First-principles data

formula; system; method; remark; result
CoAl(110)/FE-ZrO₂(001) (Pca2_1)/CoAl(110) junction at zero bias (short circuit); 8 cation planes thick, CsCl-type CoAl strained to fit the film, abrupt single-domain model, polarization counted from cubic fluorite, at the interface that the polarization points toward; r2SCAN+rVV10; "not checked against measurements; the electrode is strained by up to 6.5%; the film reconstructed here"; "2D density of O(film)···Al(electrode) close contacts 2.5 per nm²; minimum distance between O in the film and Al in the electrode 1.92 Å; average O(film)–Al(electrode) bond length 1.92 Å; 2D density of O(film)···Co(electrode) close contacts 5.0 per nm²; minimum distance between O in the film and Co in the electrode 2.02 Å; average O(film)–Co(electrode) bond length 2.03 Å"
CF⁻ + O dissociation channel of electron attachment to an isolated FCO molecule; -; B2GP-PLYP-D3(BJ)//ωB97X-D3(BJ); not checked against measurements; thermochemical reaction threshold ΔE(0 K) 6.41 eV
the gas-phase dissociative electron attachment e⁻ + CF3C≡CH → CF3 + C2H⁻; parent molecule: 3,3,3-trifluoropropyne; PBE0-D3(BJ)//ωB97X-D3(BJ); not checked against measurements; thermochemical reaction threshold ΔE(0 K) 2.37 eV
a-InGaZnO₄ obtained at a quenching rate of 3 K ps⁻¹; "O atom (bonded to 2 In, 1 Ga and 1 Zn; 3.57 Å from the defect) at interstitial H (charge -1; as a hydroxyl; nearest metals Ga at 2.6 Å, Ga at 2.6 Å, Zn at 3.1 Å, Zn at 3.1 Å and Zn at 3.2 Å)"; HSE06 on r2SCAN geometries; "such values missed their lab check; a learned potential made the glass; metals trap two of the electrons, and in HSE06 such forms are almost never as stable as charge +1; includes a lasting rearrangement of the glass"; nuclear quadrupole coupling constant C_Q of ¹⁷O 2.55 MHz
splitting of CHNH* into CH* and NH* on the NiSi₂(111) surface with silicon as the outermost layer; -; harmonic transition-state theory on optB88-vdW//rev-vdW-DF2; "the same calculation in rev-vdW-DF2 missed its lab check on barriers; the surface itself rearranges"; "base-10 logarithm of the forward reaction rate constant in s⁻¹ at 200 °C -5.1; base-10 logarithm of the forward reaction rate constant in s⁻¹ at 300 °C -1.9; base-10 logarithm of the forward reaction rate constant in s⁻¹ at 400 °C 0.4; log10 of the reverse rate coefficient in s⁻¹ per surface site at 300 °C, for unit coverages of the reacting species 1.6"
bare (111) face of Cu; one impact of a neutral 50 eV Ar atom, incident along the normal, aimed at a point 0.1 Å from the middle of the widest gap between the top atoms, on a line that passes 1.36 Å from Cu at the top and 1.47 Å from Cu at the top, slab at 0 K; r2SCAN molecular dynamics; "not checked against measurements; one trajectory, not a mean"; "reflected Ar kinetic energy 2.97 eV; fraction of incident energy retained by the reflected Ar 5.9 %; polar emission angle of reflected argon, measured from the target normal 7 °; scattering angle of reflected Ar relative to the incident direction 173 °"
gaseous Mg(OAc)⁺; singlet, cation of: (acetato)magnesium; ωB97X-D3(BJ); -; "zero-point vibrational energy 1.422 eV; lowest normal-mode frequency (harmonic) 64 1/cm; highest harmonic frequency 3212 1/cm"
N_O defect in a-Ga-Zn-O (Ga/Zn = 2/1); at an O site originally bonded to Ga at 1.86 Å, Ga at 1.92 Å, Ga at 2.02 Å; HSE; "a learned potential made the glass; not checked against measurements, and a related check on crystals missed; a single hole may be bound too weakly; one site in one model"; "(0/-) level's depth below the conduction band minimum 1.45 eV; (0/-) level relative to the valence band maximum 1.29 eV"
the gas-phase dissociative ionization e⁻ + AgCl(PMe3) → AgCl⁺ + PMe3 + 2 e⁻; -; PBE0-D3(BJ)//ωB97X-D3(BJ); not checked against measurements; thermochemical reaction threshold ΔE(0 K) 11.82 eV
4H-silicon carbide; pair made of fluorine in an interstitial position and fluorine in an interstitial position (Fᵢ–Fᵢ), 4H polytype, charge -1, spin 1/2, about Cs symmetry, nucleus: F with 1 Si at 1.70 Å, part of the defect, 2.21 Å from the atom with the most spin, mean of 2 alike; r2SCAN on HSE06 geometries; "this charge is never the stable one; in a test radical the isotropic part was over 25% off the all-electron value"; "a_iso(¹⁹F) 322 MHz; anisotropic ¹⁹F hyperfine constant b (A∥ = a + 2b) 73.5 MHz"
a regular O atom near the interface of amorphous HfO2 on amorphous InGaZn4O7; 4.0 Å into the amorphous InGaZn4O7 from interface 2, total charge +1, reaction: O-H → H on another O, sought towards the channel's middle; r2SCAN + transition-state theory with a kT/h prefactor; "one path at one site in one model; not checked against measurements"; "log10(k_f/s⁻¹) with zero-point energy correction at 125 °C 9.6; log10(k_f/s⁻¹) with zero-point energy correction at 400 °C 11.2"
amorphous InGaZnO_x (In/Ga/Zn molar ratio 4/1/1); O atom (bonded to 3 In and 1 Zn at 2.02 to 2.25 Å), defect-free, quenched sample 4; r2SCAN with semicore states; "such values missed their lab check; a learned potential made the glass"; nuclear quadrupole coupling constant C_Q of ¹⁷O 1.48 MHz
defective monoclinic Hf₀.₇₅Zr₀.₂₅O₂ (P21/c) containing non-charge-compensated O vacancies, 1.56% of O sites; stress-free, one quasi-random Hf24Zr8O63 cell; r²SCAN; not checked against measurements; E − E_Pca2_1 -51.9 meV per formula unit
clean Cu₂O(111) surface; ordered monolayer of the sulfonic acid C18H38O3S (R-SO3H → RSO3* + H*, R = octadecyl, H* on a surface anion); optB88-vdW on rev-vdW-DF2 geometries; "this kind of calculation missed its lab check; a non-stoichiometric surface may be more stable; at one density or more, not every molecule is bonded to the surface; at one density or more, protons moved, so the layer isn't quite the equation's product; at one density or more, includes a rearrangement of the surface"; grafting density σ with the lower energy per molecule (tested at 3.23 and 4.84) 3.23 molecules/nm²
Al(C2H5)(dmap) adsorbed on Al-terminated θ-CuAl2(001); dmap: 1-dimethylamino-2-propoxide; rev-vdW-DF2; -; "shortest bond from adsorbate Al to surface Al 2.60 Å; closest O(ads)–Al(surf) contact 1.90 Å; Al-C bond length of the adsorbed species 2.00 Å; length of the longest C-C bond within the adsorbed species 1.54 Å; Al-O bond length of the adsorbed species 1.89 Å; C-O bond length of the adsorbed species 1.45 Å"
the reaction CHNH2* → CHNH* + H* on Ni/Si-terminated NiSi(111); -; harmonic transition-state theory on RPBE//rev-vdW-DF2; -; "base-10 logarithm of the forward reaction rate constant in s⁻¹ at 200 °C 4.0; base-10 logarithm of the forward reaction rate constant in s⁻¹ at 300 °C 5.6; base-10 logarithm of the forward reaction rate constant in s⁻¹ at 400 °C 6.8; log10 of the reverse rate coefficient in s⁻¹ per surface site at 300 °C, for unit coverages of the reacting species 2.7"